monolayer AlS (GaSe type) on monolayer HfS2, antiparallel-stacked, AbC AccA, sites lettered from the bottom, anions in capitals, strained to a common lattice by r²SCAN+rVV10 (remark: not checked against measurements) -> valence-band maximum (VBM) energy referenced to the upper vacuum level, at a fraction 0.30 of the path from Γ to K -6.296 eV, contribution of layer 1 from the bottom to the valence band maximum 10 %, contribution of layer 2 from the bottom to the valence band maximum 90 %, M-valley conduction band edge Ec relative to the vacuum level on the upper side -5.136 eV, layer 1 contribution to the CBM (layers counted from the bottom) 99 %, layer 2 contribution to the CBM (layers counted from the bottom) 1 %
bilayer of GaSe-type GaInS2 (S-In-Ga-S from the bottom) on GaSe in AbbA BaaB stacking, sites lettered from the bottom, anions in capitals, strained to a common lattice by rev-vdW-DF2 with spin-orbit coupling (remark: not checked against measurements) -> valence-band maximum (VBM) energy referenced to the upper vacuum level, at a fraction 0.18 of the path from Γ to K -5.648 eV, contribution of layer 1 from the bottom to the valence band maximum 80 %, contribution of layer 2 from the bottom to the valence band maximum 20 %, CBM at Γ vs. vacuum (top surface) -4.611 eV, layer 1 contribution to the CBM (layers counted from the bottom) 12 %, layer 2 contribution to the CBM (layers counted from the bottom) 88 %
a bilayer of PtSSe (Se-Pt-S from the bottom) on SnS2 in AbC AbC stacking, sites lettered from the bottom, anions in capitals, strained to a common lattice by rev-vdW-DF2 with spin-orbit coupling (remark: not checked against measurements) -> valence-band maximum (VBM) energy referenced to the upper vacuum level, at a fraction 0.41 of the path from Γ to K -6.435 eV, contribution of layer 1 from the bottom to the valence band maximum 2 %, contribution of layer 2 from the bottom to the valence band maximum 98 %, M-valley conduction band edge Ec relative to the vacuum level on the upper side -6.131 eV, layer 1 contribution to the CBM (layers counted from the bottom) 92 %, layer 2 contribution to the CBM (layers counted from the bottom) 8 %
monolayer of ZrS2 atop a polar In2Te3 monolayer isostructural with α-In2Se3, 2×2 on √3×√3 cells, rotated by 30°, the polar layer strained to fit, the polar layer's dipole away from ZrS2, which lies on its sixfold side by optB86b-vdW (remark: not checked against measurements) -> E_VBM − E_vac (top side) -5.678 eV, conduction band edge with respect to the vacuum level above the slab -5.496 eV
ML ZrS2 atop polar ML CuGaP2Se6, √3×√3 on 1×1 cells, rotated by 30°, the polar layer strained to fit, the polar layer's dipole towards ZrS2, which lies on its side with the Cu by rev-vdW-DF2 (remark: not checked against measurements) -> E_VBM − E_vac (top side) -5.747 eV, conduction band edge with respect to the vacuum level above the slab -5.494 eV
6-layer WSe2 in the AbA CaC AbA BcB AbA BcB stacking sequence, sites lettered from the bottom, anions in capitals by optB86b-vdW (remark: not checked against measurements) -> E_VBM − E_vac (top side) -5.075 eV, conduction band edge with respect to the vacuum level above the slab -4.024 eV
a bilayer of H-WSeTe (Se-W-Te from the bottom) on H-WSeTe (Te-W-Se from the bottom) in AbA CbC stacking, sites lettered from the bottom, anions in capitals by rev-vdW-DF2 (remark: not checked against measurements) -> E_VBM − E_vac (top side) -4.339 eV, conduction band edge with respect to the vacuum level above the slab -3.502 eV
single-layer H-MoTe2 atop a polar single layer of α-In2Se3-structured Ga2Te3, 2×2 on √3×√3 cells, rotated by 30°, the polar layer strained to fit, the polar layer's dipole away from H-MoTe2, which lies on its sixfold side by r²SCAN+rVV10 (remark: not checked against measurements) -> VBM relative to the vacuum level above, at K of the folded supercell Brillouin zone -5.084 eV, contribution of layer 1 from the bottom to the valence band maximum 1 %, contribution of layer 2 from the bottom to the valence band maximum 99 %, E_CBM − E_vac(above) at M of the supercell's folded zone -4.911 eV, layer 1 contribution to the CBM (layers counted from the bottom) 96 %, layer 2 contribution to the CBM (layers counted from the bottom) 4 %